DFT results

Q: What does r2SCAN+rVV10 give for Cs2BiGaBr6 (I4/m)?
A: The Vzz(Cs) is -1.47 ×10²¹ V/m², the electric field gradient asymmetry η at the cesium nucleus is 0.00, the size of the Cs NMR quadrupolar coupling CQ is 0.122 MHz, the highest nuclear quadrupole resonance frequency of cesium is 0.026 MHz, the Vzz(Bi) is -0.39 ×10²¹ V/m² and the electric field gradient asymmetry η at the bismuth nucleus is 0.00.

Q: What does r2SCAN+rVV10 give for LiSnAsF6 (P3)?
A: The Vzz(As) is -26.0 ×10²¹ V/m², the electric field gradient asymmetry η at the arsenic nucleus is 0.00, the size of the As NMR quadrupolar coupling CQ is 195 MHz and the highest nuclear quadrupole resonance frequency of arsenic is 97.7 MHz.

Q: What does r2SCAN meta-GGA give for CaAg2GeF8 (P2/m)?
A: The Vzz(Ge) is -3.66 ×10²¹ V/m², the electric field gradient asymmetry η at the germanium nucleus is 0.84, the size of the Ge NMR quadrupolar coupling CQ is 17.3 MHz and the highest nuclear quadrupole resonance frequency of germanium is 2.72 MHz.

Task: estimate the r2SCAN meta-GGA result for Pt4Cu3Zn (I4/mmm).
Answer: Vzz(Zn) -1.83 ×10²¹ V/m², electric field gradient asymmetry η at the zinc nucleus 0.00, size of the Zn NMR quadrupolar coupling CQ 5.39 MHz and highest nuclear quadrupole resonance frequency of zinc 1.62 MHz

Task: estimate the r2SCAN meta-GGA result for ZnIn6Ga3 (P21/c).
Answer: Vzz(Zn) -1.43 ×10²¹ V/m², electric field gradient asymmetry η at the zinc nucleus 0.13, size of the Zn NMR quadrupolar coupling CQ 4.21 MHz and highest nuclear quadrupole resonance frequency of zinc 1.26 MHz

Q: What does r2SCAN meta-GGA give for Zr4NiGa3 (Pmm2)?
A: The Vzz(Ni) is -1.66 ×10²¹ V/m², the electric field gradient asymmetry η at the nickel nucleus is 0.49, the size of the Ni NMR quadrupolar coupling CQ is 6.51 MHz and the highest nuclear quadrupole resonance frequency of nickel is 3.38 MHz.

Task: estimate the r2SCAN meta-GGA result for Ag2Zn2Al3 (P21/c).
Answer: Vzz(Ag) 3.85 ×10²¹ V/m², electric field gradient asymmetry η at the silver nucleus 0.36, Vzz(Zn) 1.61 ×10²¹ V/m², electric field gradient asymmetry η at the zinc nucleus 0.82, size of the Zn NMR quadrupolar coupling CQ 4.75 MHz and highest nuclear quadrupole resonance frequency of zinc 1.29 MHz

Q: What does r2SCAN+rVV10 give for (NH4)2CdNi(SCN)6 (P21/c)?
A: The Vzz(Cd) is 1.49 ×10²¹ V/m², the electric field gradient asymmetry η at the cadmium nucleus is 0.71, the Vzz(Ni) is 1.07 ×10²¹ V/m², the electric field gradient asymmetry η at the nickel nucleus is 0.73, the size of the Ni NMR quadrupolar coupling CQ is 4.17 MHz and the highest nuclear quadrupole resonance frequency of nickel is 2.26 MHz.

Q: What does r2SCAN meta-GGA give for AcTh2GeN5 (I4/mcm)?
A: The Vzz(Ac) is -14.2 ×10²¹ V/m², the electric field gradient asymmetry η at the actinium nucleus is 0.00, the Vzz(Th) is -25.3 ×10²¹ V/m², the electric field gradient asymmetry η at the thorium nucleus is 0.61, the size of the Th NMR quadrupolar coupling CQ is 1903 MHz and the highest nuclear quadrupole resonance frequency of thorium is 537 MHz.

Q: What does r2SCAN meta-GGA give for Ba3P3O10Cl (Pca21)?
A: The Vzz(Cl) is 1.69 ×10²¹ V/m², the electric field gradient asymmetry η at the chlorine nucleus is 0.44, the size of the Cl NMR quadrupolar coupling CQ is 3.34 MHz and the highest nuclear quadrupole resonance frequency of chlorine is 1.72 MHz.

Q: What does r2SCAN meta-GGA give for YCuAl (Pnma)?
A: The Vzz(Al) is 1.47 ×10²¹ V/m², the electric field gradient asymmetry η at the aluminum nucleus is 0.20, the size of the Al NMR quadrupolar coupling CQ is 5.22 MHz and the highest nuclear quadrupole resonance frequency of aluminum is 1.55 MHz.

Task: estimate the r2SCAN meta-GGA result for orthorhombic diiron phosphide.
Answer: Vzz(P) 3.39 ×10²¹ V/m² and electric field gradient asymmetry η at the phosphorus nucleus 0.85